DFT results

ordered Hf₀.₅Ti₀.₅Se₁.₂₅S₀.₇₅ (P1) by DFT-HSE06 (remark: doubtful: it includes the strain energy of another functional's geometry) → heat of formation -1.46 eV per atom
CaMg2S3 (P-3m1) by DFT-PBEsol (remark: without LO-TO splitting) → highest phonon wavenumber at q = 0 (without LO–TO splitting) 370 cm^-1
ordered FrRb₃Te₁.₅Se₀.₅ (Fmm2) by MS0 → hole effective mass (harmonic mean over directions) 1.992 m0, E_mix (ref. FrRb₃Te₂ and FrRb₃Se₂, both P-4m2) 4.484 meV per atom
PdSi (P2₁3) by PET-OMAD-S (machine-learned potential) → Voigt–Reuss–Hill shear modulus 35.18 GPa, Young's modulus (Voigt–Reuss–Hill average) 98.71 GPa, elastic modulus C11 212.2 GPa, elastic modulus C12 148.6 GPa, elastic modulus C44 37.60 GPa, polycrystalline Poisson's ratio ν (Hill average) 0.403
Y4CuZn (P4/mmm), on the lattice of Y4AgZn by DFT-PBEsol → density of electronic states g(E) within roughly 0.2 eV on either side of the Fermi level 1.353 states/eV per atom
Cu2HgSiSTeSe2 (Cm) by r2SCAN+D3(BJ) (remark: doubtful: it includes the strain energy of another functional's geometry) → heat of formation -0.33 eV per atom
Al₂CO (I-42d) by DSH → calculated lowest direct band-gap energy E_dir 3.834 eV
Ag₂HgCl₂Br₂ (C2), +2.25% shear strain between [001] and [010] by DD-PBE0 → calculated band-gap energy 3.30 eV
InAu₂Sb (R-3m), +2.4% uniaxial strain along [1-100] by DFT-PBEsol → V/N 22.2 Å³/atom
ordered AgTe₀.₂₅S₁.₇₅ (P1), +2.4% biaxial strain in the (001) plane by DFT-r2SCAN → lowest optical phonon frequency at Γ (imaginary shown as negative) 22.56 cm^-1, orientationally averaged electronic relative permittivity εr,∞ 7.056, directionally averaged long-wavelength refractive index 2.656
Hf2SnS6 (P-3m1) by optB88-vdW → V/N 22.5 Å³/atom
Zr₂TiAg (P4/mmm) by MS1 → heat of formation -0.11 eV per atom